Relaxed structures from a DFT study of an Al vacancy near the interface of pseudomorphic Al0.5Ga0.5N on GaN(0001)

They can include metastable forms and reference structures, such as a clean host or a free molecule. Learned potentials proposed many of the starting structures, and made any amorphous part.

A periodic cell (Al39Ga120N160, charge +4, net moment 1 μB), relaxed in r2SCAN:
319
Lattice="12.7344 0 0 0 11.0283 0 0 0 25.6158" pbc="T T T"
N 6.352 7.35 0.647
N 3.171 1.832 0.689
N 6.358 1.837 0.73
N 9.535 1.836 0.684
N 12.722 1.836 0.732
N 1.575 4.591 0.689
N 4.764 4.597 0.721
N 7.943 4.603 0.661
N 11.13 4.595 0.73
N 3.174 7.348 0.721
N 9.529 7.347 0.707
N 12.715 7.349 0.685
N 1.58 10.107 0.732
N 4.765 10.104 0.681
N 7.946 10.107 0.724
N 11.126 10.105 0.682
Ga 3.164 3.67 1.35
Ga 9.53 3.675 1.344
Ga 1.571 6.427 1.348
Ga 7.936 6.43 1.343
Ga 6.349 9.18 1.345
Ga 1.584 0.919 1.364
Ga 4.759 0.914 1.353
Ga 7.953 0.922 1.364
Ga 11.125 0.914 1.351
Ga 6.362 3.681 1.353
Ga 12.726 3.676 1.365
Ga 4.77 6.436 1.354
Ga 11.131 6.435 1.357
Ga 3.175 9.189 1.36
Ga 9.546 9.187 1.357
Ga 12.715 9.185 1.351
N 1.585 0.92 3.309
N 4.766 0.916 3.301
N 7.952 0.918 3.308
N 11.13 0.917 3.301
N 3.175 3.675 3.3
N 6.361 3.678 3.3
N 9.537 3.676 3.295
N 12.725 3.677 3.31
N 1.581 6.433 3.299
N 4.771 6.435 3.299
N 7.945 6.433 3.292
N 11.131 6.435 3.304
N 3.178 9.19 3.305
N 6.357 9.185 3.293
N 9.542 9.188 3.302
N 12.723 9.189 3.301
Ga 3.175 1.839 3.945
Ga 6.357 1.839 3.94
Ga 9.542 1.84 3.944
Ga 12.723 1.837 3.943
Ga 1.583 4.596 3.944
Ga 4.766 4.595 3.939
Ga 7.949 4.597 3.944
Ga 11.13 4.595 3.941
Ga 3.174 7.351 3.94
Ga 6.358 7.352 3.946
Ga 9.538 7.351 3.942
Ga 12.724 7.352 3.943
Ga 1.581 10.108 3.941
Ga 4.767 10.108 3.944
Ga 7.948 10.106 3.941
Ga 11.132 10.109 3.944
N 3.182 1.839 5.895
N 6.365 1.841 5.893
N 9.548 1.841 5.895
N 12.732 1.838 5.894
N 1.59 4.596 5.894
N 4.774 4.596 5.893
N 7.957 4.598 5.895
N 11.139 4.596 5.894
N 3.183 7.351 5.892
N 6.366 7.352 5.896
N 9.546 7.351 5.894
N 12.732 7.352 5.895
N 1.59 10.109 5.893
N 4.775 10.109 5.894
N 7.956 10.108 5.893
N 11.139 10.109 5.895
Ga 1.593 0.919 6.532
Ga 4.776 0.92 6.531
Ga 7.959 0.92 6.53
Ga 11.143 0.92 6.531
Ga 0.001 3.676 6.532
Ga 3.185 3.677 6.532
Ga 6.368 3.677 6.534
Ga 9.55 3.678 6.534
Ga 1.593 6.433 6.531
Ga 4.776 6.433 6.534
Ga 7.959 6.434 6.537
Ga 11.142 6.434 6.534
Ga 0.001 9.19 6.531
Ga 3.184 9.19 6.531
Ga 6.367 9.19 6.534
Ga 9.551 9.189 6.534
N 1.595 0.92 8.486
N 4.777 0.921 8.484
N 7.96 0.921 8.484
N 11.146 0.921 8.483
N 0.004 3.679 8.487
N 3.187 3.679 8.485
N 6.37 3.679 8.491
N 9.551 3.68 8.489
N 1.596 6.435 8.484
N 4.779 6.435 8.491
N 7.962 6.435 8.493
N 11.145 6.436 8.492
N 0.005 9.192 8.483
N 3.186 9.191 8.485
N 6.369 9.19 8.488
N 9.553 9.19 8.49
Ga 0.002 1.839 9.118
Ga 3.185 1.842 9.117
Ga 6.366 1.839 9.118
Ga 9.554 1.839 9.114
Ga 1.596 4.599 9.119
Ga 4.774 4.596 9.121
Ga 7.96 4.598 9.124
Ga 11.145 4.596 9.118
Ga 0.007 7.356 9.116
Ga 3.184 7.354 9.119
Ga 6.37 7.355 9.123
Ga 9.552 7.353 9.124
Ga 1.594 10.111 9.12
Ga 4.775 10.113 9.116
Ga 7.959 10.112 9.116
Ga 11.148 10.113 9.113
N 0.008 1.84 11.077
N 3.192 1.845 11.074
N 6.37 1.84 11.078
N 9.561 1.841 11.071
N 1.604 4.602 11.078
N 4.779 4.597 11.082
N 7.966 4.601 11.094
N 11.151 4.595 11.079
N 0.016 7.356 11.075
N 3.191 7.354 11.079
N 6.379 7.355 11.091
N 9.556 7.352 11.097
N 1.6 10.11 11.079
N 4.78 10.114 11.072
N 7.964 10.114 11.075
N 11.157 10.114 11.07
Ga 1.603 0.921 11.698
Ga 4.777 0.921 11.707
Ga 7.968 0.926 11.694
Ga 11.153 0.922 11.704
Ga 0.015 3.678 11.696
Ga 3.189 3.678 11.714
Ga 6.367 3.675 11.698
Ga 9.564 3.673 11.7
Ga 1.605 6.436 11.715
Ga 4.778 6.435 11.697
Ga 7.965 6.436 11.712
Ga 11.165 6.434 11.689
Ga 0.011 9.193 11.708
Ga 3.193 9.191 11.704
Ga 6.371 9.203 11.7
Ga 9.563 9.206 11.685
N 9.601 9.227 13.649
N 1.637 0.939 13.657
N 4.751 0.905 13.678
N 8.001 0.946 13.652
N 11.128 0.908 13.677
N 0.048 3.7 13.657
N 3.169 3.666 13.693
N 6.398 3.693 13.668
N 9.538 3.658 13.68
N 1.587 6.421 13.695
N 4.815 6.453 13.663
N 11.206 6.452 13.658
N 3.228 9.201 13.667
N 6.346 9.192 13.672
N 12.72 9.175 13.682
N 7.943 6.423 13.752
Al 9.567 1.833 14.243
Al 7.97 4.557 14.213
Al 6.343 7.391 14.217
Ga 9.614 7.386 14.2
Al 11.169 10.122 14.243
Ga 0.019 1.843 14.256
Al 3.194 1.842 14.251
Ga 6.372 1.829 14.259
Al 1.606 4.6 14.255
Ga 4.782 4.606 14.276
Ga 11.165 4.593 14.253
Al 0.033 7.361 14.253
Ga 3.206 7.354 14.287
Ga 1.61 10.114 14.264
Al 4.78 10.119 14.253
Ga 7.97 10.123 14.255
N 9.534 1.826 16.149
N 4.747 10.094 16.146
N 11.134 10.095 16.148
N 3.16 1.828 16.154
N 0.045 1.862 16.224
N 6.404 1.853 16.23
N 1.572 4.584 16.16
N 7.937 4.566 16.167
N 11.185 4.617 16.229
N 12.733 7.335 16.162
N 6.349 7.368 16.155
N 9.615 7.383 16.236
N 1.641 10.123 16.234
N 8.016 10.138 16.212
N 4.823 4.636 16.272
Ga 7.975 6.452 16.332
N 3.272 7.355 16.288
Al 1.606 0.922 16.778
Ga 4.766 0.909 16.783
Al 7.977 0.927 16.777
Ga 11.159 0.923 16.768
Al 0.021 3.679 16.781
Ga 3.178 3.672 16.778
Al 6.364 3.661 16.774
Ga 9.578 3.664 16.765
Ga 1.619 6.428 16.791
Al 11.185 6.431 16.762
Al 4.855 6.45 16.824
Ga 0.015 9.193 16.784
Al 3.209 9.196 16.793
Ga 6.378 9.232 16.834
Al 9.571 9.226 16.757
N 1.618 0.936 18.68
N 11.139 0.916 18.739
N 8.025 0.974 18.683
N 6.372 3.648 18.68
N 0.036 3.708 18.685
N 9.541 3.657 18.741
N 11.211 6.448 18.673
N 3.225 9.204 18.699
N 9.61 9.258 18.666
N 6.34 9.387 18.709
N 4.702 0.919 18.754
N 3.133 3.658 18.752
N 1.609 6.415 18.765
N 12.711 9.169 18.757
N 4.949 6.458 18.858
Ga 6.35 1.744 19.314
Al 3.15 1.827 19.322
Al 9.589 1.802 19.317
Ga 0.022 1.854 19.326
Al 1.582 4.596 19.334
Ga 11.17 4.592 19.339
Al 0.064 7.359 19.322
Ga 1.604 10.121 19.328
Al 4.774 10.117 19.303
Ga 7.946 10.125 19.297
Al 11.187 10.158 19.319
Al 7.936 4.196 19.422
Ga 4.752 4.457 19.377
Ga 3.18 7.401 19.384
Ga 9.894 7.569 19.399
N 6.163 6.723 19.525
N 6.153 6.894 20.79
N 3.113 1.8 21.215
N 9.523 1.821 21.207
N 7.911 4.527 21.211
N 1.531 4.57 21.223
N 12.665 7.329 21.207
N 9.547 7.368 21.246
N 4.706 10.085 21.213
N 11.092 10.082 21.207
N 6.386 1.836 21.281
N 0.019 1.852 21.287
N 4.755 4.535 21.303
N 11.16 4.611 21.287
N 3.15 7.37 21.316
N 1.606 10.119 21.29
N 7.997 10.143 21.276
Ga 7.957 6.375 21.783
Al 1.569 0.906 21.875
Ga 4.721 0.944 21.875
Ga 11.137 0.908 21.875
Al 7.978 0.957 21.868
Ga 3.105 3.626 21.893
Al 6.328 3.638 21.898
Ga 9.574 3.646 21.895
Al 12.726 3.665 21.876
Al 4.604 6.335 21.861
Ga 1.523 6.412 21.888
Al 11.15 6.412 21.882
Al 3.152 9.191 21.89
Al 9.546 9.22 21.882
Ga 12.714 9.183 21.871
Ga 6.342 9.493 21.92
N 4.796 6.448 23.711
N 7.883 6.418 23.719
N 1.61 0.935 23.761
N 4.724 0.895 23.819
N 7.983 0.936 23.752
N 11.092 0.894 23.82
N 3.125 3.649 23.831
N 0.015 3.693 23.76
N 6.385 3.686 23.761
N 9.499 3.655 23.822
N 1.531 6.407 23.828
N 11.151 6.453 23.752
N 3.199 9.208 23.766
N 6.316 9.166 23.785
N 9.573 9.205 23.751
N 12.682 9.165 23.818
Al 3.157 1.829 24.42
Ga 6.359 1.829 24.412
Al 9.537 1.832 24.416
Ga 12.725 1.838 24.408
Al 1.564 4.587 24.42
Ga 4.759 4.585 24.404
Al 7.934 4.589 24.391
Ga 11.137 4.594 24.412
Al 6.337 7.34 24.376
Ga 3.161 7.355 24.401
Ga 9.532 7.352 24.386
Al 12.709 7.352 24.416
Ga 1.573 10.112 24.409
Al 4.731 10.11 24.42
Ga 7.973 10.118 24.414
Al 11.132 10.106 24.411

A periodic cell (Al39Ga120N160, net moment 1 μB), relaxed in r2SCAN:
319
Lattice="12.7344 0 0 0 11.0283 0 0 0 25.6158" pbc="T T T"
N 0.002 1.841 0.732
N 3.181 1.839 0.688
N 6.369 1.84 0.733
N 9.549 1.839 0.687
N 1.589 4.596 0.687
N 4.777 4.597 0.732
N 7.957 4.595 0.685
N 11.145 4.598 0.732
N 3.184 7.355 0.733
N 6.365 7.352 0.672
N 9.553 7.355 0.731
N 12.732 7.353 0.687
N 1.593 10.112 0.734
N 4.773 10.111 0.685
N 7.961 10.112 0.73
N 11.141 10.11 0.687
Ga 4.77 0.917 1.342
Ga 11.137 0.918 1.343
Ga 3.177 3.674 1.343
Ga 9.546 3.675 1.342
Ga 1.586 6.431 1.343
Ga 4.783 6.439 1.349
Ga 7.951 6.433 1.336
Ga 6.362 9.187 1.335
Ga 12.729 9.189 1.344
Ga 1.596 0.924 1.356
Ga 7.964 0.923 1.354
Ga 0.005 3.681 1.355
Ga 6.373 3.68 1.354
Ga 11.147 6.438 1.355
Ga 3.189 9.196 1.354
Ga 9.556 9.195 1.353
N 1.593 0.921 3.309
N 4.773 0.919 3.3
N 7.96 0.921 3.308
N 11.14 0.919 3.301
N 0.001 3.678 3.309
N 3.181 3.676 3.301
N 6.369 3.678 3.307
N 9.548 3.676 3.3
N 1.589 6.433 3.301
N 4.777 6.436 3.304
N 7.956 6.433 3.296
N 11.144 6.435 3.308
N 3.185 9.192 3.307
N 6.365 9.189 3.296
N 9.552 9.192 3.307
N 12.732 9.19 3.301
Ga 3.184 1.839 3.94
Ga 6.366 1.839 3.935
Ga 9.551 1.84 3.939
Ga 12.733 1.838 3.936
Ga 1.592 4.596 3.94
Ga 4.774 4.596 3.935
Ga 7.959 4.598 3.938
Ga 11.141 4.596 3.936
Ga 0 7.354 3.94
Ga 3.183 7.352 3.935
Ga 6.368 7.354 3.937
Ga 9.549 7.352 3.934
Ga 1.591 10.11 3.936
Ga 4.777 10.11 3.938
Ga 7.957 10.109 3.934
Ga 11.143 10.111 3.939
N -0.001 1.838 5.893
N 3.183 1.839 5.895
N 6.366 1.838 5.892
N 9.55 1.839 5.894
N 1.591 4.596 5.895
N 4.774 4.596 5.892
N 7.959 4.596 5.894
N 11.141 4.595 5.893
N 0 7.353 5.895
N 3.183 7.352 5.892
N 6.367 7.353 5.893
N 9.549 7.352 5.892
N 1.591 10.109 5.893
N 4.775 10.109 5.894
N 7.958 10.109 5.891
N 11.142 10.11 5.895
Ga 1.591 0.919 6.527
Ga 4.775 0.919 6.527
Ga 7.958 0.919 6.526
Ga 11.142 0.92 6.528
Ga 3.184 3.677 6.528
Ga 6.366 3.676 6.527
Ga 9.55 3.677 6.527
Ga 12.733 3.676 6.527
Ga 1.592 6.434 6.527
Ga 4.774 6.433 6.527
Ga 7.958 6.434 6.527
Ga 11.141 6.433 6.527
Ga -0.001 9.191 6.527
Ga 3.183 9.19 6.527
Ga 6.367 9.19 6.527
Ga 9.549 9.19 6.527
N 1.59 0.919 8.485
N 4.774 0.918 8.482
N 7.958 0.918 8.484
N 11.142 0.919 8.482
N 3.183 3.676 8.483
N 6.366 3.676 8.485
N 9.55 3.676 8.482
N 12.733 3.676 8.485
N 1.591 6.433 8.483
N 4.774 6.433 8.485
N 7.958 6.433 8.482
N 11.141 6.433 8.485
N -0.001 9.19 8.482
N 3.182 9.19 8.485
N 6.366 9.19 8.482
N 9.549 9.19 8.484
Ga 3.184 1.838 9.116
Ga 6.365 1.836 9.118
Ga 9.55 1.838 9.116
Ga 12.732 1.837 9.119
Ga 1.591 4.595 9.115
Ga 4.773 4.594 9.119
Ga 7.959 4.596 9.116
Ga 11.14 4.594 9.118
Ga 0 7.353 9.115
Ga 3.182 7.351 9.119
Ga 6.367 7.352 9.116
Ga 9.548 7.351 9.119
Ga 1.589 10.108 9.118
Ga 4.776 10.109 9.116
Ga 7.957 10.108 9.118
Ga 11.143 10.11 9.116
N 3.185 1.837 11.071
N 6.364 1.834 11.075
N 9.552 1.838 11.071
N 12.731 1.836 11.077
N 1.592 4.595 11.07
N 4.771 4.593 11.078
N 7.96 4.596 11.071
N 11.139 4.593 11.076
N 3.18 7.35 11.078
N 9.547 7.35 11.076
N 0 7.353 11.07
N 6.368 7.352 11.072
N 1.588 10.108 11.075
N 4.777 10.11 11.07
N 7.955 10.107 11.076
N 11.144 10.11 11.07
Ga 1.591 0.919 11.704
Ga 4.773 0.916 11.715
Ga 7.959 0.918 11.705
Ga 11.139 0.917 11.715
Ga -0.001 3.676 11.705
Ga 3.179 3.673 11.712
Ga 6.368 3.674 11.701
Ga 9.548 3.674 11.714
Ga 1.587 6.431 11.712
Ga 4.776 6.433 11.705
Ga 7.956 6.431 11.715
Ga 11.143 6.433 11.703
Ga 3.184 9.192 11.701
Ga 6.364 9.188 11.715
Ga 9.551 9.191 11.703
Ga 12.731 9.189 11.714
N 1.621 0.937 13.657
N 4.744 0.899 13.681
N 7.99 0.936 13.657
N 11.111 0.901 13.681
N 0.03 3.694 13.658
N 3.148 3.655 13.678
N 6.399 3.689 13.653
N 9.519 3.656 13.68
N 1.557 6.413 13.677
N 7.926 6.414 13.683
N 11.174 6.45 13.655
N 4.806 6.45 13.662
N 3.213 9.211 13.652
N 6.336 9.17 13.681
N 9.583 9.21 13.653
N 12.703 9.172 13.68
Ga 0 1.839 14.276
Al 3.183 1.834 14.263
Ga 6.368 1.834 14.278
Al 9.55 1.836 14.263
Al 1.59 4.594 14.262
Ga 4.776 4.586 14.262
Al 7.958 4.591 14.259
Ga 11.142 4.596 14.276
Ga 3.177 7.356 14.262
Al 6.369 7.354 14.263
Ga 9.554 7.356 14.271
Al 12.732 7.352 14.261
Ga 1.592 10.11 14.275
Al 4.776 10.107 14.265
Ga 7.96 10.108 14.279
Al 11.142 10.109 14.262
N 3.149 1.816 16.158
N 6.396 1.848 16.237
N 9.518 1.818 16.157
N 0.029 1.858 16.234
N 1.559 4.577 16.159
N 4.805 4.6 16.218
N 7.922 4.569 16.152
N 11.169 4.614 16.236
N 6.335 7.332 16.171
N 12.7 7.335 16.156
N 3.205 7.374 16.218
N 9.583 7.375 16.224
N 1.62 10.127 16.234
N 4.739 10.085 16.154
N 7.994 10.123 16.228
N 11.112 10.092 16.157
Al 4.775 6.432 16.741
Al 1.594 0.922 16.798
Ga 4.766 0.904 16.809
Al 7.965 0.914 16.804
Ga 11.134 0.915 16.803
Al 0.002 3.68 16.8
Ga 3.174 3.666 16.8
Al 6.372 3.672 16.796
Ga 9.54 3.669 16.804
Ga 1.581 6.431 16.8
Ga 7.947 6.433 16.791
Al 11.144 6.438 16.798
Al 3.189 9.195 16.797
Ga 6.362 9.179 16.842
Al 9.556 9.195 16.797
Ga 12.726 9.187 16.803
N 4.547 6.298 18.611
N 1.619 0.94 18.694
N 8.011 0.956 18.697
N 0.034 3.699 18.695
N 6.4 3.685 18.696
N 8.164 6.28 18.694
N 11.195 6.457 18.693
N 3.21 9.217 18.695
N 9.598 9.22 18.694
N 6.338 9.369 18.731
N 4.724 0.917 18.769
N 11.118 0.9 18.765
N 3.136 3.645 18.763
N 9.534 3.642 18.765
N 1.544 6.418 18.762
N 12.703 9.175 18.765
Ga 0.006 1.847 19.336
Al 3.166 1.831 19.338
Ga 6.375 1.82 19.333
Al 9.558 1.828 19.338
Al 1.583 4.596 19.334
Ga 11.15 4.605 19.334
Ga 9.588 7.387 19.348
Al 12.728 7.358 19.337
Ga 1.593 10.12 19.337
Al 4.761 10.114 19.347
Ga 7.972 10.112 19.34
Al 11.143 10.112 19.336
Ga 4.784 4.537 19.361
Al 7.958 4.537 19.356
Ga 3.148 7.393 19.36
N 3.141 1.819 21.231
N 9.522 1.819 21.232
N 1.554 4.578 21.228
N 7.924 4.562 21.237
N 12.699 7.336 21.23
N 4.728 10.099 21.238
N 11.11 10.091 21.23
N 0.031 1.859 21.299
N 6.398 1.856 21.299
N 4.802 4.601 21.306
N 11.175 4.617 21.298
N 3.204 7.376 21.305
N 9.594 7.378 21.301
N 1.621 10.13 21.301
N 8.002 10.138 21.303
N 6.335 7.335 21.439
Ga 7.976 6.419 21.849
Ga 6.362 9.216 21.843
Al 1.593 0.923 21.873
Ga 4.763 0.92 21.871
Al 7.968 0.927 21.87
Ga 11.136 0.914 21.871
Al 0.003 3.68 21.869
Ga 3.163 3.665 21.875
Al 6.372 3.674 21.88
Ga 9.55 3.668 21.873
Ga 1.573 6.428 21.874
Al 4.747 6.419 21.866
Al 11.152 6.438 21.872
Al 3.186 9.2 21.879
Al 9.557 9.2 21.875
Ga 12.725 9.189 21.872
N 1.626 0.941 23.767
N 4.739 0.905 23.83
N 7.996 0.945 23.766
N 11.11 0.9 23.83
N 0.036 3.699 23.764
N 3.146 3.657 23.831
N 6.402 3.697 23.77
N 9.52 3.657 23.83
N 1.555 6.415 23.83
N 4.801 6.449 23.766
N 7.934 6.41 23.825
N 11.181 6.456 23.765
N 3.217 9.213 23.77
N 6.333 9.184 23.826
N 9.589 9.214 23.768
N 12.7 9.172 23.83
Ga 0.004 1.843 24.397
Al 3.179 1.837 24.407
Ga 6.373 1.84 24.398
Al 9.549 1.838 24.405
Al 1.587 4.595 24.406
Ga 4.779 4.595 24.399
Al 7.958 4.593 24.403
Ga 11.149 4.6 24.397
Ga 3.184 7.359 24.399
Al 6.366 7.355 24.38
Ga 9.558 7.358 24.395
Al 12.73 7.353 24.407
Ga 1.595 10.115 24.399
Al 4.772 10.112 24.402
Ga 7.965 10.116 24.393
Al 11.141 10.11 24.406

A periodic cell (Al39Ga120N160, charge +4, net moment 1 μB), relaxed in r2SCAN:
319
Lattice="12.7344 0 0 0 11.0283 0 0 0 25.6158" pbc="T T T"
N 0.016 1.836 0.733
N 3.197 1.836 0.688
N 6.38 1.837 0.735
N 9.56 1.833 0.691
N 1.605 4.593 0.686
N 4.792 4.603 0.71
N 7.971 4.595 0.68
N 11.159 4.593 0.736
N 0.017 7.349 0.688
N 3.21 7.347 0.709
N 9.565 7.349 0.729
N 6.379 7.35 0.652
N 1.61 10.107 0.731
N 4.789 10.105 0.685
N 7.971 10.107 0.737
N 11.156 10.105 0.69
Ga 1.61 0.92 1.374
Ga 4.781 0.915 1.367
Ga 7.978 0.924 1.38
Ga 11.151 0.914 1.363
Ga 0.02 3.676 1.375
Ga 3.193 3.675 1.356
Ga 6.385 3.682 1.367
Ga 9.559 3.671 1.361
Ga 1.604 6.427 1.357
Ga 4.799 6.437 1.367
Ga 7.965 6.429 1.356
Ga 11.165 6.433 1.373
Ga 0.009 9.184 1.363
Ga 3.201 9.187 1.37
Ga 6.373 9.18 1.36
Ga 9.574 9.19 1.376
N 1.602 0.919 3.313
N 4.781 0.915 3.308
N 7.966 0.918 3.316
N 11.148 0.918 3.306
N 0.011 3.677 3.314
N 3.193 3.676 3.301
N 6.374 3.678 3.307
N 9.554 3.675 3.305
N 1.602 6.432 3.302
N 4.787 6.434 3.306
N 7.962 6.433 3.3
N 11.152 6.435 3.312
N 0.007 9.188 3.307
N 3.194 9.187 3.309
N 6.372 9.185 3.301
N 9.559 9.19 3.313
Ga 0.006 1.837 3.948
Ga 6.373 1.839 3.949
Ga 4.782 4.596 3.949
Ga 11.149 4.594 3.947
Ga 9.556 7.35 3.948
Ga 1.599 10.107 3.948
Ga 7.964 10.107 3.949
Ga 3.191 1.84 3.951
Ga 9.559 1.838 3.951
Ga 1.602 4.596 3.951
Ga 7.965 4.596 3.951
Ga 3.192 7.35 3.95
Ga 0.01 7.351 3.95
Ga 6.375 7.351 3.955
Ga 4.783 10.106 3.953
Ga 11.151 10.109 3.951
N 0.001 1.838 5.899
N 3.185 1.841 5.902
N 6.368 1.841 5.901
N 9.552 1.839 5.901
N 1.595 4.597 5.904
N 4.777 4.598 5.902
N 7.958 4.597 5.903
N 11.143 4.595 5.897
N 0.003 7.351 5.901
N 3.187 7.351 5.903
N 6.367 7.352 5.906
N 9.549 7.351 5.9
N 1.595 10.108 5.9
N 4.777 10.107 5.904
N 7.957 10.108 5.901
N 11.143 10.109 5.9
Ga 1.591 0.919 6.528
Ga 4.776 0.92 6.528
Ga 7.96 0.92 6.529
Ga 11.143 0.919 6.53
Ga -0.001 3.676 6.528
Ga 3.186 3.678 6.535
Ga 6.366 3.678 6.535
Ga 9.552 3.677 6.529
Ga 1.593 6.435 6.535
Ga 4.776 6.433 6.539
Ga 7.958 6.434 6.536
Ga 11.142 6.432 6.528
Ga 0 9.191 6.528
Ga 3.184 9.188 6.535
Ga 6.368 9.189 6.537
Ga 9.551 9.19 6.529
N 1.585 0.921 8.488
N 4.771 0.92 8.486
N 7.954 0.92 8.49
N 11.136 0.92 8.487
N 3.182 3.68 8.498
N 6.358 3.68 8.501
N 9.545 3.678 8.487
N 12.727 3.678 8.489
N 1.588 6.437 8.498
N 4.769 6.434 8.508
N 7.949 6.437 8.499
N 11.135 6.434 8.489
N 3.177 9.187 8.501
N 6.363 9.187 8.5
N 9.546 9.191 8.489
N 12.726 9.192 8.486
Ga 3.178 1.837 9.104
Ga 6.361 1.837 9.108
Ga 9.547 1.841 9.109
Ga 12.725 1.839 9.109
Ga 1.582 4.595 9.106
Ga 4.769 4.598 9.126
Ga 7.958 4.596 9.109
Ga 11.134 4.597 9.112
Ga 3.177 7.351 9.124
Ga 6.36 7.352 9.125
Ga 9.546 7.355 9.11
Ga 12.724 7.356 9.107
Ga 1.579 10.111 9.107
Ga 4.771 10.114 9.106
Ga 7.957 10.111 9.11
Ga 11.136 10.112 9.109
N 3.172 1.838 11.07
N 6.356 1.837 11.078
N 9.544 1.844 11.075
N 12.718 1.839 11.077
N 1.576 4.596 11.073
N 4.763 4.602 11.122
N 7.954 4.598 11.076
N 11.126 4.599 11.082
N 3.173 7.348 11.12
N 6.35 7.352 11.118
N 9.537 7.355 11.079
N 12.717 7.357 11.073
N 1.571 10.111 11.075
N 4.766 10.118 11.072
N 7.952 10.111 11.079
N 11.131 10.112 11.075
Ga 1.574 0.923 11.682
Ga 4.762 0.927 11.693
Ga 7.955 0.924 11.684
Ga 11.128 0.918 11.699
Ga 3.154 3.667 11.684
Ga 6.374 3.67 11.681
Ga 9.541 3.676 11.704
Ga 12.715 3.676 11.687
Ga 1.556 6.427 11.685
Ga 4.763 6.437 11.712
Ga 7.96 6.428 11.694
Ga 11.126 6.436 11.692
Ga 3.168 9.212 11.671
Ga 6.357 9.21 11.688
Ga 9.544 9.191 11.692
Ga 12.715 9.192 11.698
N 3.19 9.238 13.642
N 1.599 0.943 13.651
N 4.729 0.913 13.676
N 7.984 0.944 13.652
N 11.095 0.902 13.68
N 3.118 3.647 13.671
N 0.009 3.697 13.654
N 6.406 3.684 13.657
N 9.503 3.665 13.69
N 1.513 6.412 13.673
N 7.926 6.414 13.68
N 11.144 6.454 13.666
N 6.328 9.202 13.671
N 9.569 9.201 13.665
N 12.683 9.173 13.682
N 4.785 6.455 13.857
Al 3.157 1.827 14.235
Ga 6.364 1.823 14.248
Al 9.543 1.845 14.242
Ga 12.711 1.843 14.249
Ga 4.76 4.494 14.19
Al 1.56 4.592 14.236
Ga 3.069 7.41 14.184
Al 6.426 7.407 14.191
Al 12.691 7.359 14.245
Ga 1.556 10.127 14.247
Al 4.758 10.127 14.226
Ga 7.965 10.128 14.244
Al 11.126 10.114 14.246
Al 7.955 4.602 14.255
Ga 11.127 4.598 14.256
Ga 9.536 7.353 14.272
N 3.131 1.824 16.146
N 1.542 4.58 16.148
Al 4.744 6.439 16.064
N 6.336 7.373 16.135
N 4.716 10.101 16.134
N 9.507 1.83 16.15
N 0.011 1.861 16.222
N 6.385 1.856 16.228
N 4.789 4.596 16.222
N 7.904 4.601 16.185
N 11.156 4.618 16.232
N 12.664 7.334 16.158
N 3.164 7.385 16.212
N 1.599 10.13 16.223
N 7.983 10.136 16.218
N 11.088 10.088 16.156
N 9.523 7.357 16.278
Ga 3.147 3.672 16.748
Ga 1.545 6.426 16.747
Al 3.166 9.207 16.745
Ga 6.343 9.214 16.729
Al 1.569 0.926 16.76
Ga 4.749 0.926 16.76
Al 7.96 0.929 16.764
Ga 11.124 0.917 16.774
Al 6.361 3.673 16.761
Ga 9.54 3.675 16.773
Al 12.716 3.677 16.775
Ga 7.879 6.443 16.801
Al 11.109 6.43 16.785
Al 9.537 9.195 16.78
Ga 12.705 9.19 16.773
N 1.602 0.945 18.667
N 4.717 0.928 18.744
N 11.112 0.898 18.746
N 8.015 0.957 18.674
N 0.031 3.705 18.68
N 3.132 3.658 18.732
N 6.412 3.668 18.676
N 9.524 3.663 18.747
N 1.525 6.412 18.731
N 11.125 6.449 18.693
N 3.203 9.229 18.661
N 9.58 9.204 18.693
N 12.691 9.165 18.75
N 6.335 9.489 18.654
N 7.795 6.431 18.919
Al 3.134 1.809 19.313
Ga 6.39 1.771 19.321
Al 9.574 1.837 19.32
Ga 12.723 1.853 19.324
Al 1.566 4.589 19.328
Ga 11.152 4.595 19.336
Al 12.666 7.354 19.32
Ga 8.022 10.148 19.323
Al 11.143 10.117 19.326
Ga 1.536 10.158 19.323
Al 4.715 10.157 19.323
Ga 4.787 4.239 19.409
Al 7.972 4.479 19.369
Ga 9.584 7.401 19.389
Ga 2.866 7.543 19.398
N 6.563 6.727 19.526
N 6.498 6.913 20.784
N 3.144 1.813 21.201
N 9.548 1.808 21.208
N 7.964 4.51 21.231
N 1.567 4.57 21.21
N 12.728 7.327 21.206
N 3.247 7.367 21.235
N 4.743 10.086 21.204
N 11.124 10.082 21.215
N 0.044 1.85 21.281
N 6.411 1.838 21.279
N 4.812 4.564 21.265
N 11.194 4.61 21.29
N 9.64 7.376 21.314
N 1.641 10.117 21.274
N 8.027 10.136 21.279
Al 4.751 6.372 21.786
Al 1.593 0.913 21.877
Ga 11.161 0.902 21.88
Ga 4.752 0.962 21.884
Al 8.011 0.958 21.88
Ga 3.136 3.643 21.898
Al 6.413 3.644 21.902
Ga 9.603 3.634 21.895
Al 0.013 3.663 21.877
Ga 8.119 6.338 21.883
Ga 1.567 6.396 21.891
Al 11.2 6.422 21.891
Ga 0.002 9.18 21.879
Al 3.195 9.207 21.892
Al 9.597 9.195 21.901
Ga 6.381 9.509 21.953
N 4.859 6.462 23.652
N 1.646 0.935 23.755
N 4.754 0.893 23.815
N 8.012 0.937 23.756
N 11.126 0.895 23.822
N 0.057 3.694 23.757
N 3.169 3.655 23.82
N 6.42 3.687 23.761
N 9.539 3.65 23.828
N 1.588 6.411 23.814
N 7.944 6.409 23.786
N 11.206 6.449 23.765
N 3.236 9.204 23.752
N 6.351 9.17 23.797
N 9.608 9.211 23.77
N 12.719 9.165 23.818
Ga 0.022 1.839 24.416
Al 3.189 1.831 24.427
Ga 6.39 1.831 24.426
Al 9.572 1.832 24.428
Al 1.601 4.587 24.425
Ga 4.803 4.597 24.398
Al 7.978 4.579 24.421
Ga 11.173 4.593 24.423
Al 6.389 7.338 24.389
Al 0.019 7.351 24.426
Ga 3.218 7.35 24.396
Ga 9.591 7.356 24.419
Ga 1.605 10.112 24.417
Al 4.763 10.11 24.434
Ga 8.015 10.122 24.438
Al 11.166 10.109 24.426
